Calculated properties

- Ti5MnAl2 (space group I4/mmm): DFT (r2SCAN) optical dielectric constant (real part, 633 nm) 5.2, absorptive part ε2 of the complex permittivity for 633 nm light 27
- tetragonal Hf1 Ti1 Zn1 Zr1 (space group P4mm): DFT (r2SCAN) optical dielectric constant (real part, 633 nm) -9.0, absorptive part ε2 of the complex permittivity for 633 nm light 20
- tetragonal Ca2 In1 N1 Sr1 (space group P4/mmm): r²SCAN+rVV10 optical dielectric constant (real part, 633 nm) 3.6, absorptive part ε2 of the complex permittivity for 633 nm light 5.6
- BaInAs (space group Pnma): r²SCAN+rVV10 optical dielectric constant (real part, 633 nm) 15, absorptive part ε2 of the complex permittivity for 633 nm light 14
- Heusler Fe₂VSn: DFT (r2SCAN) optical dielectric constant (real part, 633 nm) 7.3, absorptive part ε2 of the complex permittivity for 633 nm light 25
- tetragonal Pt1 Ru1 Ta2 (space group P4/mmm): DFT (r2SCAN) optical dielectric constant (real part, 633 nm) 9.3, absorptive part ε2 of the complex permittivity for 633 nm light 21
- orthorhombic Al4 Co1 Sr1 (space group Pmma): DFT (r2SCAN) optical dielectric constant (real part, 633 nm) 4.9, absorptive part ε2 of the complex permittivity for 633 nm light 25
- rhombohedral Ga1 Sn2 Zn1 (space group R3m): DFT (r2SCAN) optical dielectric constant (real part, 633 nm) -25, absorptive part ε2 of the complex permittivity for 633 nm light 21
- cubic Mn1 Rh3 (space group Pm3̄m): DFT (r2SCAN) optical dielectric constant (real part, 633 nm) -23, absorptive part ε2 of the complex permittivity for 633 nm light 30
- Ti2NiZn3 (space group P6/mmm): DFT (r2SCAN) optical dielectric constant (real part, 633 nm) -4.0, absorptive part ε2 of the complex permittivity for 633 nm light 22
- Y2ScMgC (space group P4/mmm): DFT (r2SCAN) optical dielectric constant (real part, 633 nm) 6.6, absorptive part ε2 of the complex permittivity for 633 nm light 15
- orthorhombic Ag1 Au3 Zn2 (space group Cmmm): DFT (r2SCAN) optical dielectric constant (real part, 633 nm) -18, absorptive part ε2 of the complex permittivity for 633 nm light 7.4
- monoclinic Nb1 S4 Sc1 (space group C2/m): r²SCAN+rVV10 optical dielectric constant (real part, 633 nm) 9.1, absorptive part ε2 of the complex permittivity for 633 nm light 16
- orthorhombic Ir1 Ni1 Ru1 Ta1 (space group Pmmm): DFT (r2SCAN) optical dielectric constant (real part, 633 nm) 15, absorptive part ε2 of the complex permittivity for 633 nm light 37
- hexagonal C2 In1 Sn1 Y4 (space group P6̄m2): DFT (r2SCAN) optical dielectric constant (real part, 633 nm) 0.02, absorptive part ε2 of the complex permittivity for 633 nm light 11
- monoclinic Ca2 Ga2 Zn1 (space group C2/m): DFT (r2SCAN) optical dielectric constant (real part, 633 nm) -4.6, absorptive part ε2 of the complex permittivity for 633 nm light 18
- hexagonal Pd6 Sb3 Sr2 (space group P6̄2m): DFT (r2SCAN) optical dielectric constant (real part, 633 nm) 1.4, absorptive part ε2 of the complex permittivity for 633 nm light 19
- SrPd2GaSb (space group P4/nmm): DFT (r2SCAN) optical dielectric constant (real part, 633 nm) -8.1, absorptive part ε2 of the complex permittivity for 633 nm light 10
- orthorhombic Ag1 Ga2 In2 (space group Ibam): DFT (r2SCAN) optical dielectric constant (real part, 633 nm) -29, absorptive part ε2 of the complex permittivity for 633 nm light 24
- tetragonal Au3 Rb1 Tl4 (space group P4/mmm): DFT (r2SCAN) optical dielectric constant (real part, 633 nm) -2.2, absorptive part ε2 of the complex permittivity for 633 nm light 17
- tetragonal Ga6 In1 Mg1 (space group P4/mmm): DFT (r2SCAN) optical dielectric constant (real part, 633 nm) -53, absorptive part ε2 of the complex permittivity for 633 nm light 19
- tetragonal Sc1 Zn1 Zr4 (space group P4/mmm): DFT (r2SCAN) optical dielectric constant (real part, 633 nm) -1.3, absorptive part ε2 of the complex permittivity for 633 nm light 22
- PdCuGe (space group C2/m): DFT (r2SCAN) optical dielectric constant (real part, 633 nm) -7.4, absorptive part ε2 of the complex permittivity for 633 nm light 21
- trigonal Al1 In1 Pt4 Sc2 (space group P3̄m1): DFT (r2SCAN) optical dielectric constant (real part, 633 nm) 0.18, absorptive part ε2 of the complex permittivity for 633 nm light 14